Simulation summary

- an isolated pair of neutral Xe and La atoms, lowest electronic state found, relative to the separate atoms: scalar-relativistic PBE0 (remark: not checked against measurements) energy relative to the separated atoms at R = 2.4 Å 3.214 eV, energy relative to the separated atoms at R = 2.6 Å 1.526 eV, energy relative to the separated atoms at R = 2.8 Å 0.691 eV, energy relative to the separated atoms at R = 3 Å 0.299 eV, energy relative to the separated atoms at R = 3.25 Å 0.104 eV, energy relative to the separated atoms at R = 3.5 Å 0.039 eV
- β-Si3N4(0001) with 6.0 OH and 6.0 NH per nm², reaction O-H* + Hf(MeCp)2Me(OMe) → O-Hf(MeCp)2Me* + MeOH (Hf(MeCp)2Me(OMe) = methoxo(methyl)bis(methylcyclopentadienyl)hafnium), 1.50 nm² cell: rev-vdW-DF2//r²SCAN+rVV10 (remark: r2SCAN+rVV10 missed its lab check on barriers; the slab has a lower form) activation energy from the adsorbed state 0.80 eV, apparent barrier (transition state vs. separated reactants) -0.18 eV
- amorphous TiSi with one added Ta atom, optimized from starting points in the largest free-volume pockets, avg. over sites: PBEsol on r²SCAN geometries (remark: not checked against measurements; a learned potential made the glass) E_sol vs. bulk Ta -0.05 eV
- C2H6 on clean monoclinic HfO2(-111), molecular adsorption, coverage 0.76 nm⁻²: rev-vdW-DF2//r²SCAN+rVV10 E_slab+ads − E_slab − E_ads,free -0.32 eV
- gas-phase protolysis Rh(C2H4)2(acac) + HCl → Rh(C2H4)2Cl + Hacac, Hacac: acetylacetone (enol), acac: acetylacetonate: transition-state theory with Eckart tunneling on PBE0-D3(BJ)//ωB97X-D3(BJ) (remark: the same calculation in ωB97M-V missed its lab check on rates) log₁₀ of the second-order rate constant (cm³ molecule⁻¹ s⁻¹) in the infinite-pressure limit at 100 °C -15.9, log₁₀ of the second-order rate constant (cm³ molecule⁻¹ s⁻¹) in the infinite-pressure limit at 200 °C -15.3, log₁₀ of the second-order rate constant (cm³ molecule⁻¹ s⁻¹) in the infinite-pressure limit at 300 °C -14.8, log₁₀ of the second-order rate constant (cm³ molecule⁻¹ s⁻¹) in the infinite-pressure limit at 400 °C -14.5
- amorphous 5:1:3 indium-gallium-zinc oxide, Zn atom (bonded to 4 O; 3.91 Å from the defect) at interstitial H (charge -1; as H on metal; nearest metals In at 1.8 Å, In at 2.3 Å, In at 2.4 Å, Zn at 2.7 Å and In at 3.4 Å): DFT-r2SCAN (remark: such values missed their lab check; a learned potential made the glass; usually not the lowest form at this charge; includes a lasting rearrangement of the glass) electric quadrupole interaction constant C_Q(⁶⁷Zn) 23.9 MHz, asymmetry η_Q of the quadrupole coupling tensor 0.48
- α-AlF3(01-12) with one extra AlF3 formula unit, ligand transfer F* + Si(CH3)4 → CH3* + SiF(CH3)3, which hands CH3 to the added Al atom (originally bonded to 5 F), surface unit cell of 1.92 nm²: HSE06-D3(BJ)//r²SCAN+rVV10 (remark: not checked against measurements) E_ads of the reactant prior to reaction (more negative = stronger binding) -0.88 eV, reaction energy to the adsorbed products, referenced to the separated reactants, excluding desorption -1.01 eV, energy of the separated products relative to the separated reactants, in the most stable surface configuration found 0.16 eV
- Si(100)-(2×1), with one F on each dimer atom, etch step (*Si)2(*SiF)SiF + NH3(g) → (*Si)2(*SiF)Si(NH2) + HF(g) (NH3 replacing F), 1.18 nm² cell: transition-state theory on HSE06-D3(BJ)//r²SCAN+rVV10 (remark: r2SCAN+rVV10 missed its lab check on barriers; the products lie above the transition state) log base 10 of the number of barrier crossings per second per open site from the gas at 25 °C and 1 Torr -1.7, log base 10 of the number of barrier crossings per second per open site from the gas at 250 °C and 1 Torr 0.0, log base 10 of the number of barrier crossings per second per open site from the gas at 600 °C and 1 Torr 1.0, log10(k/s⁻¹) for barrier crossing from the adsorbed state at 25 °C 0.3, log10(k/s⁻¹) for barrier crossing from the adsorbed state at 250 °C 5.2, log10(k/s⁻¹) for barrier crossing from the adsorbed state at 600 °C 7.8